formula & space group & system & functional & remark & result & observed \\
\hline
WMoO2S2 & P-6m2 & at 6 GPa & PBE+D3(BJ) & - & lattice constant a 2.941 Å; lattice constant c 10.65 Å; density 7.822 g/cm³; mean distance to the nearest neighbour 2.218 Å; shortest distance from S to its first shell of neighbours 2.364 Å; longest distance from S to its first shell of neighbours 2.364 Å & - \\
InGa4Al3Sb8 & R3m & at 1 GPa & DFT (PBEsol) & - & lattice constant a 4.349 Å; lattice constant c 85.11 Å; density 5.177 g/cm³; mean distance to the nearest neighbour 2.647 Å; shortest distance from Al to its first shell of neighbours 2.653 Å; longest distance from Al to its first shell of neighbours 2.659 Å & - \\
CsRbAg4I6 & Amm2 & +1.2% uniaxial strain along [010] & DFT (PBEsol) & - & lattice constant a 5.782 Å; lattice constant b 11.33 Å; lattice constant c 13.92 Å; density 5.136 g/cm³; mean distance to the nearest neighbour 2.972 Å; shortest distance from I to its first shell of neighbours 2.773 Å & - \\
Al2NP & R3m & -1.5% biaxial strain in the (0001) plane & DFT (PBEsol) & - & lattice constant a 3.394 Å; lattice constant c 17.58 Å; density 2.812 g/cm³; mean distance to the nearest neighbour 2.018 Å; shortest distance from Al to its first shell of neighbours 1.901 Å; longest distance from Al to its first shell of neighbours 2.028 Å & - \\
Al2 Cu3 Ni2 & R3m, #160 & under biaxial strain of -2% in the (0001) plane & DFT (PBEsol) & - & lattice constant a 2.575 Å; lattice constant c 42.34 Å; density 7.417 g/cm³; mean distance to the nearest neighbour 2.466 Å; shortest distance from Al to its first shell of neighbours 2.431 Å; longest distance from Al to its first shell of neighbours 2.575 Å & - \\
Fe5B2P & I4/mcm & +3% biaxial strain in the (001) plane & DFT (PBEsol) & - & lattice constant a 5.552 Å; lattice constant c 9.874 Å; density 7.241 g/cm³; mean distance to the nearest neighbour 2.102 Å; shortest distance from Fe to its first shell of neighbours 2.128 Å; longest distance from Fe to its first shell of neighbours 2.651 Å & unstrained Fe5B2P (Cr5B3 type, I4/mcm): a = 5.482, c = 10.332 Å (X-ray diffraction) \\
Ca1 Cd2 In4 Ni7 & Ibam, #72 & - & DFT (PBE) & - & lattice constant a 8.042 Å; lattice constant b 9.374 Å; lattice constant c 12.47 Å & - \\
Ge1 N4 Sn2 Zn1 & I4̄, #82 & under biaxial strain of -2.4% in the (001) plane & DFT (PBEsol) & - & lattice constant a 4.838 Å; lattice constant c 9.430 Å; density 6.491 g/cm³; mean distance to the nearest neighbour 1.987 Å; shortest distance from Sn to its first shell of neighbours 2.111 Å; longest distance from Sn to its first shell of neighbours 2.276 Å & - \\
Co1 Cu1 Ni1 Pt1 & Pmmm, #47 & under biaxial strain of -1.5% in the (100) plane & DFT-LDA & - & lattice constant a 3.627 Å; lattice constant b 3.538 Å; lattice constant c 3.560 Å; density 13.67 g/cm³; mean distance to the nearest neighbour 2.510 Å; shortest distance from Ni to its first shell of neighbours 2.510 Å & - \\
CoCd8In3 & P63mc & - & DFT (PBE) & - & lattice constant a 9.390 Å; lattice constant c 7.352 Å & - \\
C2 Nb1 Si2 Ti3 & Pmm2, #25 & under biaxial strain of +0.5% in the (010) plane & DFT (PBEsol) & - & lattice constant a 2.971 Å; lattice constant b 5.633 Å; lattice constant c 6.501 Å; density 4.834 g/cm³; mean distance to the nearest neighbour 2.269 Å; longest distance from Si to its first shell of neighbours 3.008 Å & - \\
InGaAs2 & P3m1 & +0.75% biaxial strain in the (11-20) plane & DFT (PBEsol) & - & lattice constant a 4.165 Å; lattice constant c 6.902 Å; density 5.389 g/cm³; mean distance to the nearest neighbour 2.518 Å; shortest distance from In to its first shell of neighbours 2.592 Å; longest distance from In to its first shell of neighbours 2.648 Å & - \\
Au2PbPSb & Amm2 & +3% biaxial strain in the (001) plane & DFT (PBE) & - & lattice constant a 12.46 Å; lattice constant b 3.724 Å; lattice constant c 11.93 Å; density 9.050 g/cm³; mean distance to the nearest neighbour 2.544 Å; shortest distance from Sb to its first shell of neighbours 2.566 Å & - \\
B2 MgAu & Pm-3m & at 15 GPa & DFT (PBEsol) & - & lattice constant a 3.128 Å; density 12.00 g/cm³; mean distance to the nearest neighbour 2.709 Å; shortest distance from Au to its first shell of neighbours 2.709 Å; longest distance from Au to its first shell of neighbours 2.709 Å; change in volume -11.35 % & MgAu (CsCl type (B2), Pm-3m) at ambient pressure: a = 3.266 Å \\
SnWSe4 & P2/m & at 2 GPa & rev-vdW-DF2 & - & lattice constant a 5.631 Å; lattice constant b 3.543 Å; lattice constant c 6.883 Å; density 7.492 g/cm³; mean distance to the nearest neighbour 2.570 Å; shortest distance from W to its first shell of neighbours 2.504 Å & - \\
erbium orthoniobate & I4̄m2, #119 & under biaxial strain of +4.5% in the (001) plane & DFT (PBEsol) & - & lattice constant a 4.173 Å; lattice constant c 10.29 Å; density 6.009 g/cm³; mean distance to the nearest neighbour 2.029 Å; shortest distance from O to its first shell of neighbours 1.932 Å; longest distance from O to its first shell of neighbours 2.182 Å & - \\
C1 Cr4 Mo4 N7 & P3m1, #156 & under biaxial strain of -2% in the (0001) plane & DFT (PBE) & doubtful & lattice constant a 2.729 Å; lattice constant c 22.01 Å; density 8.211 g/cm³; mean distance to the nearest neighbour 2.061 Å; shortest distance from Cr to its first shell of neighbours 2.012 Å; longest distance from Cr to its first shell of neighbours 2.054 Å & - \\
O5 Ta1 V1 & Cmcm, #63 & at 2 gigapascals & r2SCAN meta-GGA & - & lattice constant a 6.948 Å; lattice constant b 8.829 Å; lattice constant c 7.035 Å; density 4.800 g/cm³; mean distance to the nearest neighbour 1.802 Å; shortest distance from O to its first shell of neighbours 1.748 Å & - \\
Al1 B2 N3 & Fmm2, #42 & - & r²SCAN+rVV10 & - & lattice constant a 6.350 Å; lattice constant b 8.124 Å; lattice constant c 4.668 Å; density 2.499 g/cm³; mean distance to the nearest neighbour 1.512 Å; shortest distance from Al to its first shell of neighbours 1.781 Å & - \\
Ge1 Sn1 Te2 & Pm, #6 & under biaxial strain of +2% in the (001) plane & DFT (PBE) & - & lattice constant a 4.621 Å; lattice constant b 4.451 Å; lattice constant c 6.306 Å; density 5.728 g/cm³; mean distance to the nearest neighbour 2.907 Å; shortest distance from Ge to its first shell of neighbours 2.835 Å & - \\
Al2 Ga1 In1 O6 & Cm, #8 & uniaxial strain ε = +1% along [001] & DFT-LDA & - & lattice constant a 11.25 Å; lattice constant b 2.981 Å; lattice constant c 6.239 Å; density 5.505 g/cm³; mean distance to the nearest neighbour 1.871 Å; shortest distance from Al to its first shell of neighbours 1.738 Å & - \\
N5 Nb3 Ta1 V1 & R3m, #160 & - & r2SCAN meta-GGA & - & lattice constant a 3.084 Å; lattice constant c 37.67 Å; density 9.323 g/cm³; mean distance to the nearest neighbour 2.156 Å; shortest distance from N to its first shell of neighbours 2.062 Å; longest distance from N to its first shell of neighbours 2.238 Å & - \\
Al3 Ga2 N6 Y1 & P3m1, #156 & under biaxial strain of +3% in the (112̄0) plane & DFT (PBE) & - & lattice constant a 3.313 Å; lattice constant c 16.41 Å; density 4.288 g/cm³; mean distance to the nearest neighbour 1.978 Å; shortest distance from Ga to its first shell of neighbours 1.998 Å; longest distance from Ga to its first shell of neighbours 2.036 Å & - \\
Fe2 Pd1 Pt1 & P4/mmm, #123 & NM calculation & DFT (PBE) & - & lattice constant a 2.652 Å; lattice constant c 7.355 Å; density 13.27 g/cm³; mean distance to the nearest neighbour 2.623 Å & - \\